Computed values

A Mo atom (in C4H13MoN2; bonded to H and 2 N, and to O of the surface) of the adsorbed product of the step O-Mo(NMe2)3* → O-MoH(NMe2)2* + MeN=CH2 (earlier: Mo(NMe2)4 binds at O-H and loses NMe2 as HNMe2) on low-cristobalite SiO2 (101) facet terminated by single silanols at 4.9/nm² (surface coverage 0.61 nm⁻²) was studied in r²SCAN on r²SCAN+rVV10 geometries (remark: not fully relaxed in its magnetic state; the product may have lower forms), where its Mo Bader charge (ground state) equals 1.73 e, its final-state Bader charge of Mo, including the core-hole charge equals 1.54 e and its gain in QTAIM electron population of the adsorbate due to the core hole (exaggerates the charge transfer) equals 0.27.

Within r²SCAN, an Mo atom inserted into amorphous TiO2 (q = +3, mean over supercells) (remark: a learned potential made the glass; charge or spin leaves the guest in some cells; an electronic state is unsure) is found to have a Bader atomic charge of Mo at the TS of the hop of 2.16 e, a total magnetisation at the diffusion saddle point of 2.3 Bohr magnetons, a nearest-neighbor distance of Mo at the transition state of migration of 1.90 Å and a strain energy of the glass at the transition state of migration of 7.51 eV.

Within r²SCAN, amorphous Ta4N5 with one Ta atom replaced by Mo (site average) (remark: a learned potential made the glass) is found to have an electrons lost by Mo according to Bader charge analysis of 1.25 e, a Bader volume of Mo of 13.6 Å3, a local moment on the Mo atom of 0.0 Bohr magnetons and a nearest-neighbor distance of Mo of 2.07 Å.

Mo_i migration in tungsten carbide (P-6m2) was studied in r²SCAN, where its Bader atomic charge of molybdenum in the transition-state configuration equals 0.24 e, its local magnetic moment on Mo in the transition state equals 0.0 Bohr magnetons, its defect relaxation volume in the saddle-point configuration equals 23.9 Å3, its nearest molybdenum-carbon distance at the transition state equals 1.90 Å and its nearest molybdenum-tungsten distance at the transition state equals 2.35 Å.